Simulation summary

| crystal | system | functional | remark | result |
|---|---|---|---|---|
| AbC BaC-stacked antiparallel heterobilayer of HfS2 on ZrS2 | atomic planes listed from the bottom, A/B/C for anions, layers strained to share one in-plane unit cell | rev-vdW-DF2 | not checked against measurements | valence band edge referenced to the upper vacuum level -6.542 eV; energy of the conduction band bottom with the top-side vacuum level set to zero -5.546 eV |
| m-ZrO2(-111) hydroxylated with 4.5 bridging OH nm⁻² | reaction MoCl5 → MoCl4* + Cl* at a full inhibitor layer of acetic acid (bound by AcOH + OH* → C2H3O2* + H2O; 4.5 per nm²), 10 Pa gas pressure, 1.33 nm² cell | transition-state theory on r²SCAN+rVV10 | not checked against measurements; a higher saddle may lie on the way; a surface atom is drawn up, over an unknown barrier; an unconfirmed saddle; other bonds change too; the product can fall back, so it assumes a further step that takes 1 s; with estimated vibrations | lg(r_net / s⁻¹) per site, competing pathways excluded, T = 250 °C -5.2; lg(r_net / s⁻¹) per site, competing pathways excluded, T = 400 °C -4.6; lg(r_net / s⁻¹) per site, competing pathways excluded, T = 550 °C -5.1 |
| clean Co(0001) vs. SiOCH modelled as methylated a-SiO2 with 2.8 Si-CH3/nm² and 1.4 OH/nm² | initial uptake of bis(ethylcyclopentadienyl)ruthenium after the inhibitor butanal (100 Pa; a layer with a one-molecule gap in each cell wherever it stays), p_precursor = 10 Pa | transition-state theory on rev-vdW-DF2//r²SCAN+rVV10 (no better than guessing on published processes) | this method missed its lab check on sticking probabilities; first steps on ideal surfaces, not a film's selectivity; one patch of a glass that a learned potential made; the limits are for a further step that takes 1 s or no time; the slab may have a lower form; this approach missed its lab check on selectivity; uptake on Co(0001) is rough; uptake on SiOCH may be too high | lower estimate of log10 of the relative uptake rate, Co(0001) vs. SiOCH, at T = 150 °C 0.2; upper limit of log10 of the uptake rate on Co(0001) over that on SiOCH at 150 °C 3.1 |
| reactant complex of the gas-phase ligand exchange WOCl4 + Al(N(CH3)2)3 → WO(N(CH3)2)Cl3 + Al(N(CH3)2)2Cl | spin multiplicity 1 | PBE0-D3(BJ)//ωB97X-D3(BJ) | not checked against measurements | enthalpy minus the summed enthalpies of the isolated reactants, all at 298 K -110.1 kJ mol⁻¹ |
| the aqueous reaction S(O)2(OH)(OOH) + GeH2(GeH3)2 → H2SO4 + GeH2(GeH3)(OGeH3) | undissociated molecules at 1 mol/L in pure water, no explicit solvent | ωB97M-V/SMD//B3LYP-D4 | checked against only a few measurements | G(products) − G(reactants) at 25 °C -363.7 kJ mol⁻¹; reaction energy (electronic, no ZPE or thermal corrections) -366.1 kJ mol⁻¹ |
| hydrogen interstitial close to the amorphous Al2O3/amorphous In3GaZn2O8 interface | within amorphous In3GaZn2O8, 2.8 Å off interface 1, attached to 1 O in charge state q = +1, to 1 In and 1 Zn in charge state q = -1 | HSE | one site in one model | total spin magnetization in charge state -1 0.00 μ_B; nearest-neighbour distance of the H atom (H–Zn), q = -1 1.713 Å; partial charge of the hydrogen atom from intrinsic atomic orbitals, charge state -1 -0.36 e |
| amorphous InGaZnO4 of low density (5.24 g/cm³) | Zn atom (bonded to 4 O; 2.78 Å from the defect) at an O vacancy (charge +2; the missing O was bonded to 1 Ga and 3 Zn; nearest metals Zn at 1.8 Å, Ga at 2.0 Å, Zn at 2.8 Å, Zn at 2.8 Å and In at 3.5 Å) | r²SCAN | such values missed their lab check; a learned potential made the glass; includes a lasting rearrangement of the glass | ⁶⁷Zn NMR quadrupolar coupling parameter C_Q -45.4 MHz; asymmetry parameter of the nuclear quadrupole interaction 0.70 |
| gaseous TiCl4(CO)⁺ | doublet, cation of: carbonyltetrachlorotitanium | ωB97X-D3(BJ) | - | largest ∠Cl–Ti–Cl 123 ° |